First-principles data

triclinic ordered Sr$_{0.5}$Ca$_{0.5}$AlSiN$_{3}$ [P1] by r2SCAN -> avg. Bader charge (Sr) 1.49 e, avg. Bader charge (Ca) 1.51 e, avg. Bader charge (Al) 2.49 e, avg. Bader charge (Si) 3.16 e, avg. Bader charge (N) -2.38 e
orthorhombic ScCo$_{2}$Al$_{10}$ [Cmcm] by r2SCAN -> avg. Bader charge (Sc) 1.47 e, avg. Bader charge (Co) -4.06 e, avg. Bader charge (Al) 0.67 e
Rb6CuSi2O8 [P-1] by r²SCAN+U -> avg. Bader charge (Rb) 0.85 e, avg. Bader charge (Cu) 1.04 e, avg. Bader charge (Si) 3.27 e, avg. Bader charge (O) -1.58 e
orthorhombic CaNiNb$_{2}$N$_{4}$ [Cmcm] by r2SCAN -> avg. Bader charge (Ca) 1.48 e, avg. Bader charge (Ni) 0.51 e, avg. Bader charge (Nb) 2.21 e, avg. Bader charge (N) -1.60 e
SrCa2SnS4 [P2/m] by r²SCAN+rVV10 -> avg. Bader charge (Sr) 1.51 e, avg. Bader charge (Ca) 1.52 e, avg. Bader charge (Sn) 1.06 e, avg. Bader charge (S) -1.40 e
tetragonal Sc$_{2}$V$_{3}$Si$_{4}$ [P4$_{1}$2$_{1}$2] by r2SCAN -> avg. Bader charge (Sc) 1.48 e, avg. Bader charge (V) 0.80 e, avg. Bader charge (Si) -1.34 e
monoclinic MgAu$_{3}$In [P2$_{1}$/m] by r2SCAN -> avg. Bader charge (Mg) 1.63 e, avg. Bader charge (Au) -0.78 e, avg. Bader charge (In) 0.71 e
tetragonal Pa$_{2}$Os$_{2}$In [P4/mbm] by r2SCAN -> avg. Bader charge (Pa) 1.45 e, avg. Bader charge (Os) -1.41 e, avg. Bader charge (In) -0.08 e
orthorhombic V$_{6}$ZnGa [Amm2] by r2SCAN -> avg. Bader charge (V) 0.35 e, avg. Bader charge (Zn) -0.94 e, avg. Bader charge (Ga) -1.14 e
AuSn [Cmcm] by r2SCAN -> avg. Bader charge (Au) -0.71 e, avg. Bader charge (Sn) 0.71 e
trigonal Ba$_{3}$MgTc$_{2}$O$_{9}$ [P-3m1] by r2SCAN -> avg. Bader charge (Ba) 1.59 e, avg. Bader charge (Mg) 1.77 e, avg. Bader charge (Tc) 2.28 e, avg. Bader charge (O) -1.23 e
cubic Ba$_{4}$Au [Pm-3m] by r2SCAN -> avg. Bader charge (Ba) 0.45 e, avg. Bader charge (Au) -1.79 e
tetragonal Rb$_{3}$MnCl$_{7}$ [P4/mbm] by r²SCAN+U+rVV10 -> avg. Bader charge (Rb) 0.88 e, avg. Bader charge (Mn) 1.67 e, avg. Bader charge (Cl) -0.61 e
orthorhombic TiFe$_{5}$ [Cmmm] by r2SCAN -> avg. Bader charge (Ti) 1.23 e, avg. Bader charge (Fe) -0.25 e
hexagonal La$_{6}$NiBi$_{2}$ [P-62m] by r²SCAN+rVV10 -> avg. Bader charge (La) 0.86 e, avg. Bader charge (Ni) -1.77 e, avg. Bader charge (Bi) -1.71 e
ScVAu4 [P4/mmm] by r2SCAN -> avg. Bader charge (Sc) 1.70 e, avg. Bader charge (V) 1.27 e, avg. Bader charge (Au) -0.74 e